Computed values

| formula | space group | system | method | result |
|---|---|---|---|---|
| TaTiC2 | P4/mmm | - | PET-OMAD-S (machine-learned potential) | volume per atom 10.4 Å3/atom |
| Ti2NbWCo8 | No. 25 | +2% biaxial strain in the (010) plane | SevenNet-l3i5 (machine-learned potential) | volume per atom 12.6 Å3/atom |
| ordered Sn0.5Ge0.5S2 | No. 82 | +0.8% uniaxial strain along [100] | DFT (PBEsol) | c-axis length 9.337 Å; D_calc 3.460 g/cm3; average distance from each atom to its closest neighbor 2.255 Å; shortest S nearest-neighbour distance 2.223 Å; maximum distance from S to its first-shell neighbors 2.419 Å; mean transverse strain ε_trans -0.147 % |
| InGa3B2N6 | P3m1 | - | DFT (PBE) | average electron effective mass 0.33 m0 |
| ordered W0.75Mo0.25O3 | No. 107 | +1.6% uniaxial strain along [001] | DFT (PBEsol) | strain energy per atom 1.480 meV atom⁻¹; tension-positive uniaxial stress 2.244 GPa |
| Ge2InGaTe5 | No. 156 | at 3 GPa | DFT-LDA | density of states at the Fermi level 0.378 states/eV per atom |
| ordered Ge0.5Si0.5O2 | No. 3 | -0.5% uniaxial strain along [001] | PET-OMAD-S (machine-learned potential) | strain energy per atom 0.048 meV atom⁻¹; tension-positive uniaxial stress -0.253 GPa |
| Lu3CuS3Te2 | No. 189 | -3% biaxial strain in the (10-10) plane | MACE-MPA-0 (machine-learned potential) | strain energy per atom 2.007 meV atom⁻¹; mean biaxial stress (tension positive) -0.829 GPa |
| SnZrO3 | R3m | -1% biaxial strain in the (0001) plane | PBE+D3(BJ)-ATM | minimum optical phonon frequency ω_min at the Γ point (imaginary modes negative) 137.9 1/cm; mean electronic dielectric constant ε∞ 5.832; mean long-wavelength refractive index 2.415; signed birefringence (nε − nω) -0.104 |
| ordered Sn0.25Ge0.75C | No. 166 | - | DFT (r2SCAN) | relative energy vs. Pm ordering 24.86 meV atom⁻¹ |
| Ga2AlN3 | No. 156 | P3m1 order with 17% unlike pairs | DFT (r2SCAN) | volume per atom 11.1 Å3/atom |
| SnBiSbTe4 | No. 119 | - | DFT (r2SCAN) | volume per atom 34.8 Å3/atom |